When Pb2HgZn2Te5 (R3m) (on the lattice of Cd2HgZn2Te5) is calculated with HSE06, the computed lowest direct band-gap energy E_dir is 1.229 eV.

We ran PBEsol on CsTaCl6 (C2/m) and found that its computed lowest direct band-gap energy E_dir is 2.765 eV.

We ran r2SCANh on BiF3 (P6_3/mmc) and found that its computed lowest direct band-gap energy E_dir is 6.683 eV and its median optical transition energy is 9.117 eV.

When Mg2Pb3Se3S2 (Imm2) (uniaxial strain ε = +0.75% along [100]) is calculated with HSE06, the computed lowest direct band-gap energy E_dir is 1.458 eV, the E_strained − E_unstrained is 0.256 meV per atom and the uniaxial normal stress (compression negative) is 0.590 GPa.

We ran r²SCAN on NaMg2AlSeS3 (Cm) (biaxial ε∥ = -2%, (010) plane) and found that its computed lowest direct band-gap energy E_dir is 3.886 eV.

We ran r²SCAN on In6TeSe2S3 (P3m1) (-3% strain along the [11-20] axis, no transverse cell relaxation) and found that its computed lowest direct band-gap energy E_dir is 0.209 eV.

When Sr2OTe (P4/nmm) is calculated with HSE06, the computed lowest direct band-gap energy E_dir is 2.837 eV and the directional harmonic mean hole mass ⟨1/mh*⟩⁻¹ is 0.714 m_e.

We ran r²SCAN on Sc2Te3 (Fddd) (pressure: 1.5 GPa) and found that its computed lowest direct band-gap energy E_dir is 0.203 eV.